First-principles data

HSE06 gives an O vacancy with added NH near the interface of HfO2/SiO2 on Si(001) (model 2) (0.0 Å into the Si from interface 1, the upper (001) face of Si against SiO2) (remark: one site in one model; the passivant doesn't stay bonded at the defect) a net spin magnetic moment in charge state -1 of 1 μ_B and a largest atomic Hirshfeld spin population, on Si, charge state -1 of 0.46 μ_B.
HSE06+D3(BJ) gives a single nitrogen vacancy close to the hBN/1L WSe<sub>2</sub> heterointerface (5.1 Å into the h-BN from interface 1, at a site bonded to 3 B) (remark: one site in one model) a net spin magnetic moment in charge state 0 of 1 μ_B, a nearest B–B spacing across the vacancy for q = 0 of 2.19 angstrom and a largest atomic Hirshfeld spin population, on B, charge state 0 of 0.28 μ_B.
HSE06 predicts that a C DB (three Si back bonds) with the DB atom replaced by Sb near the interface of SiO<sub>2</sub> on the (0001) and (000-1) faces of 4H-SiC (1.0 Å deep in 4H-SiC, interface 2, C-face (000-1) 4H-SiC/SiO<sub>2</sub>) (remark: one site in one model; its depth differs with its charge) has a net spin magnetic moment in charge state 0 of 0.00 μ_B, a minimum bond length at the Sb atom (Sb–Si bond), charge state 0 of 2.429 angstrom and a net atomic charge on the Sb atom from IAO population analysis, charge state 0 of 0.05 e.
HSE06+D3(BJ) predicts that an O vacancy near the a-Al<sub>2</sub>O<sub>3</sub>/SnO(001) interface (0.8 Å from interface 2 in a-Al<sub>2</sub>O<sub>3</sub>, coordinated by 2 Al) (remark: one site in one model) has a net spin magnetic moment in charge state +1 of 1 μ_B, a nearest Al–Al spacing across the vacancy for q = +1 of 3.09 angstrom and a largest atomic Hirshfeld spin population, on Al, charge state +1 of 0.37 μ_B.
HSE06 predicts that an As vacancy near the interface of HfO2 on GaAs(110) (5.0 Å into the GaAs from interface 1, the upper (110) face of GaAs against HfO2, at a site bonded to 4 Ga) (remark: one site in one model) has a net spin magnetic moment in charge state -1 of 0.00 μ_B and a nearest Ga–Ga spacing across the vacancy for q = -1 of 2.75 angstrom.
HSE06 gives Se at the site of a nitrogen dangling bond with three Ga neighbours, near the interface of Si<sub>3</sub>N<sub>4</sub> grown on the polar faces of Al<sub>0.25</sub>Ga<sub>0.75</sub>N (depth 1.0 Å in the Al<sub>0.25</sub>Ga<sub>0.75</sub>N, N-polar (000-1) face against Si<sub>3</sub>N<sub>4</sub>, interface 2) (remark: one site in one model) a net spin magnetic moment in charge state +2 of 0.00 μ_B, a minimum bond length at the Se atom (Se–N bond), charge state +2 of 1.893 angstrom and a net atomic charge on the Se atom from IAO population analysis, charge state +2 of 0.36 e.
RPBE-D3(0) on r²SCAN+rVV10 geometries predicts that one P atom on free-standing monolayer h-BN with a single-ring six-atom nanopore (in the landing configuration) has a net spin magnetisation of 1 μ_B.
HSE06 gives V_Ga near the Al<sub>2</sub>O<sub>3</sub>/In<sub>0.5</sub>Ga<sub>0.5</sub>As(001) interface with As termination (5.4 Å toward the In<sub>0.5</sub>Ga<sub>0.5</sub>As interior from interface 2, at the lower, As-terminated (001) face of In<sub>0.5</sub>Ga<sub>0.5</sub>As against Al<sub>2</sub>O<sub>3</sub>, 4 As neighbour shell) (remark: one site in one model; the defect moves or rebonds away from this site) a net spin magnetic moment in charge state 0 of 1 μ_B, a nearest As–As spacing across the vacancy for q = 0 of 2.48 angstrom and a largest atomic Hirshfeld spin population, on In, charge state 0 of 0.20 μ_B.
HSE06 gives N on Ge's site with added H near the interface of pseudomorphic Si0.5Ge0.5 on Si(001) (d<sub>int</sub> = 3.1 Å (in Si<sub>0.5</sub>Ge<sub>0.5</sub>, from interface #1)) (remark: one site in one model) a net spin magnetic moment in charge state -1 of 1 μ_B and a largest atomic Hirshfeld spin population, on Ge, charge state -1 of 0.29 μ_B.
HSE06-D3(BJ) on r²SCAN+rVV10 geometries predicts that one H2O molecule on free-standing graphene with a four-atom hole (one C and its three neighbours) (physisorbed) has a net spin magnetisation of 1 μ_B.
HSE06 gives an O vacancy near the interface of Al2O3 on Ge(001) (6.0 Å into the amorphous Al2O3 from interface 2, the lower (001) face of Ge against Al2O3, at a site bonded to 3 Al) (remark: one site in one model) a net spin magnetic moment in charge state +2 of 0.00 μ_B and a nearest Al–Al spacing across the vacancy for q = +2 of 3.98 angstrom.
HSE06 gives the oxygen vacancy with an added sulfur atom near the interface of orthorhombic Hf<sub>0.5</sub>Zr<sub>0.5</sub>O<sub>2</sub>(100) deposited on amorphous SiO<sub>2</sub> (offset 0.3 Å from interface no. 1 toward the interior of the orthorhombic Hf<sub>0.5</sub>Zr<sub>0.5</sub>O<sub>2</sub>) (remark: one site in one model) a net spin magnetic moment in charge state -1 of 1 μ_B, a minimum bond length at the S atom (S–Si bond), charge state -1 of 2.022 angstrom, a net atomic charge on the S atom from IAO population analysis, charge state -1 of -0.40 e and a largest atomic Hirshfeld spin population, on Zr, charge state -1 of 0.67 μ_B.
HSE06 predicts that W on Ga's site with added H near the interface of amorphous Al2O3 on amorphous InGa3Zn2O8 (6.4 Å into the amorphous InGa3Zn2O8 from interface 1) (remark: one site in one model) has a net spin magnetic moment in charge state +3 of 1 μ_B and a largest atomic Hirshfeld spin population, on W, charge state +3 of 0.78 μ_B.
HSE06 gives N substituting for the Si atom at a dangling-bond site (three Si back bonds) near the Si<sub>2</sub>N<sub>2</sub>O/Si(001) interface (d<sub>int</sub> = 1.0 Å (in Si, from interface #2)) (remark: one site in one model) a net spin magnetic moment in charge state 0 of 0.00 μ_B, a minimum bond length at the N atom (N–Si bond), charge state 0 of 1.871 angstrom and a net atomic charge on the N atom from IAO population analysis, charge state 0 of -0.94 e.
HSE06 gives oxygen vacancy near the SiO<sub>2</sub>/GaN(1-100) interface (2.3 Å from interface 1 in a-SiO<sub>2</sub>, coordinated by 2 Si) (remark: one site in one model) a net spin magnetic moment in charge state +1 of 1 μ_B, a nearest Si–Si spacing across the vacancy for q = +1 of 4.00 angstrom and a largest atomic Hirshfeld spin population, on Si, charge state +1 of 0.63 μ_B.
HSE06 gives substitutional B on the Si sublattice with added H, close to the interface of SiO<sub>2</sub> on Si(001) (model 3) (d<sub>int</sub> = 3.5 Å (in Si, from interface #1)) (remark: one site in one model) a net spin magnetic moment in charge state 0 of 0.00 μ_B.
RPBE-D3(0) on r²SCAN+rVV10 geometries gives one N atom on free-standing monolayer h-BN with a four-atom hole (one B and its three neighbours) (in the landing configuration) (remark: bonds of the sheet break open) a net spin magnetisation of 1 μ_B.
HSE06 predicts that a Ge dangling bond (backed by two Si and one Ge) with P in place of the Ge near the interface of SiO2 on relaxed Si0.5Ge0.5(001) (d<sub>int</sub> = 0.5 Å (in Si<sub>0.5</sub>Ge<sub>0.5</sub>, from interface #2)) (remark: one site in one model) has a net spin magnetic moment in charge state 0 of 0.00 μ_B, a minimum bond length at the P atom (P–Si bond), charge state 0 of 2.237 angstrom and a net atomic charge on the P atom from IAO population analysis, charge state 0 of -0.26 e.
HSE06 predicts that an O vacancy in the near-interface region of SiO<sub>2</sub> on polar-face Al<sub>0.25</sub>Ga<sub>0.75</sub>N (4.7 Å from the N-face Al<sub>0.25</sub>Ga<sub>0.75</sub>N (000-1) interface (interface 2) into the amorphous SiO<sub>2</sub>, bonded to 2 Si) (remark: one site in one model) has a net spin magnetic moment in charge state 0 of 0.00 μ_B and a nearest Si–Si spacing across the vacancy for q = 0 of 2.42 angstrom.
HSE06 predicts that interstitial O near the interface of amorphous ZrO2 on amorphous Al2O3 (4.3 Å into the amorphous ZrO2 from interface 1, bonded to 1 O + 2 Zr at charge +2, bonded to 3 Zr at charge -2) (remark: one site in one model; its depth differs with its charge) has a net spin magnetic moment in charge state -2 of 0.00 μ_B, a minimum bond length at the O atom (O–Zr bond), charge state -2 of 2.031 angstrom and a net atomic charge on the O atom from IAO population analysis, charge state -2 of -0.83 e.
HSE06 predicts that extra O atom at an interstitial site near the amorphous HfO<sub>2</sub>/amorphous InGaZnO<sub>4</sub> interface (0.0 Å into a-HfO<sub>2</sub> from interface 1, q = +2: 2 O neighbours, q = -2: 1 Ga + 1 Hf + 1 Zn neighbours) (remark: one site in one model; the defect moves or rebonds away from this site) has a net spin magnetic moment in charge state -1 of 1 μ_B, a minimum bond length at the O atom (O–Zn bond), charge state -1 of 1.975 angstrom, a net atomic charge on the O atom from IAO population analysis, charge state -1 of -0.78 e and a largest atomic Hirshfeld spin population, on O, charge state -1 of 0.66 μ_B.
HSE06 gives oxygen-vacancy–nitrogen complex near the amorphous HfO<sub>2</sub>/amorphous SiO<sub>2</sub> interface (model no. 2) (0.3 angstroms inside the HfO<sub>2</sub> (amorphous) from interface 1) (remark: one site in one model; the passivant doesn't stay bonded at the defect; its depth differs with its charge) a net spin magnetic moment in charge state +4 of 1 μ_B, a minimum bond length at the N atom (N–O bond), charge state +4 of 1.144 angstrom, a net atomic charge on the N atom from IAO population analysis, charge state +4 of 0.07 e and a largest atomic Hirshfeld spin population, on N, charge state +4 of 0.42 μ_B.
HSE06 gives intralayer Se interstitial in free-standing monolayer 2H-WSe<sub>2</sub> (remark: the same atoms are lower as another defect; may be a broken-symmetry spin state; such sites, shapes and spins missed their lab check) a total spin moment, charge state 0 of 0.0 μ_B.
RPBE-D3(0) on r²SCAN+rVV10 geometries gives an isolated Br atom on free-standing pristine single-layer 1H-WSe<sub>2</sub> (in the landing configuration) a net spin magnetisation of 1 μ_B.